DFT results

C1 Ca2 Co2 Ga1 (Immm)
functional: DFT-r2SCAN
nearest neighbours (Co–C): 1.77 Å
nearest neighbours (Co–Ga): 2.37 Å
nearest neighbours (Ca–C): 2.60 Å

Hf2 Ra3 Se7 (I4/mmm)
functional: r2SCAN+rVV10
nearest neighbours (Hf–Se): 2.60 Å
nearest neighbours (Ra–Se): 3.31 Å

Bi1 S2 Y3 (P$\bar{3}$m1)
functional: DFT-r2SCAN
nearest neighbours (Y–S): 2.80 Å
nearest neighbours (Y–Bi): 3.09 Å

Cu1 Mg1 Si1 (Imm2)
functional: DFT-r2SCAN
nearest neighbours (Cu–Si): 2.38 Å
nearest neighbours (Mg–Cu): 2.75 Å
nearest neighbours (Mg–Si): 2.79 Å

Sr11Mg2Si10 (C2/m)
functional: DFT-r2SCAN
nearest neighbours (Si–Si): 2.45 Å
nearest neighbours (Mg–Si): 2.80 Å
nearest neighbours (Sr–Si): 3.18 Å

Sn2 Te4 Y1 (Cmcm)
functional: r2SCAN+rVV10
nearest neighbours (Sn–Te): 3.03 Å
nearest neighbours (Y–Te): 3.04 Å

K3 La1 Te6 U2 (C2/m)
functional: r2SCAN+rVV10
nearest neighbours (U–Te): 3.19 Å
nearest neighbours (La–Te): 3.23 Å
nearest neighbours (K–Te): 3.48 Å

As2 La1 Rh1 (Cmcm)
functional: DFT-r2SCAN
nearest neighbours (Rh–As): 2.44 Å
nearest neighbours (La–As): 3.17 Å

Mg2AgGa (P4/mmm)
functional: DFT-r2SCAN
nearest neighbours (Mg–Ag): 2.87 Å
nearest neighbours (Mg–Ga): 2.87 Å

Nb14 Pt1 W1 (Cmmm)
functional: DFT-r2SCAN
nearest neighbours (Nb–W): 2.77 Å
nearest neighbours (Nb–Nb): 2.79 Å
nearest neighbours (Nb–Pt): 2.81 Å

Ba3 O5 Rh1 (P4/mbm)
functional: DFT-r2SCAN
nearest neighbours (Rh–O): 1.89 Å
nearest neighbours (Ba–O): 2.65 Å

Ca6 F1 Ga2 N1 (Fm$\bar{3}$m)
functional: DFT-r2SCAN
nearest neighbours (Ca–N): 2.34 Å
nearest neighbours (Ca–F): 2.51 Å
nearest neighbours (Ca–Ga): 3.43 Å

Ca3Zn9Al2 (Immm)
functional: DFT-r2SCAN
nearest neighbours (Zn–Zn): 2.55 Å
nearest neighbours (Zn–Al): 2.61 Å
nearest neighbours (Ca–Zn): 3.03 Å

ordered Hf$_{0.75}$Ti$_{0.25}$Zn (P4/mmm)
functional: DFT-r2SCAN
nearest neighbours (Ti–Zn): 2.72 Å
nearest neighbours (Hf–Zn): 2.83 Å

Al1 Y1 Zr2 (Cmcm)
functional: DFT-r2SCAN
nearest neighbours (Zr–Al): 3.01 Å
nearest neighbours (Y–Al): 3.15 Å

Cs2Ti5O11 (C2/m)
functional: DFT-r2SCAN
nearest neighbours (Ti–O): 1.71 Å
nearest neighbours (Cs–O): 2.93 Å

Ba2Pd2SbAs (P-6m2)
functional: r2SCAN+rVV10
nearest neighbours (Pd–As): 2.58 Å
nearest neighbours (Pd–Sb): 2.58 Å
nearest neighbours (Ba–Pd): 3.42 Å

Y3NiGa10 (Pmmm)
functional: DFT-r2SCAN
nearest neighbours (Ga–Ga): 2.38 Å
nearest neighbours (Ni–Ga): 2.45 Å
nearest neighbours (Y–Ga): 3.10 Å

Y6AuSe2S3 (C2/m)
functional: DFT-r2SCAN
nearest neighbours (Y–S): 2.79 Å
nearest neighbours (Y–Au): 2.85 Å
nearest neighbours (Y–Se): 2.88 Å

Ag1 O8 S2 Sn1 (R$\bar{3}$)
functional: DFT-r2SCAN
nearest neighbours (S–O): 1.45 Å
nearest neighbours (Sn–O): 2.25 Å
nearest neighbours (Ag–O): 2.86 Å

NaCr2ThO8 (I-4m2)
functional: r2SCAN+U
nearest neighbours (Cr–O): 1.64 Å
nearest neighbours (Th–O): 2.32 Å
nearest neighbours (Na–O): 2.39 Å

SrCo2(AsO4)2 (R-3)
functional: r2SCAN+U
nearest neighbours (As–O): 1.66 Å
nearest neighbours (Co–O): 2.07 Å
nearest neighbours (Sr–O): 2.90 Å

Pt1 S2 Y4 (Cmcm)
functional: DFT-r2SCAN
nearest neighbours (Y–S): 2.73 Å
nearest neighbours (Y–Pt): 2.83 Å

Cs2 F12 Rh1 Zn3 (R$\bar{3}$m)
functional: DFT-r2SCAN
nearest neighbours (Rh–F): 1.93 Å
nearest neighbours (Zn–F): 1.96 Å
nearest neighbours (Cs–F): 3.07 Å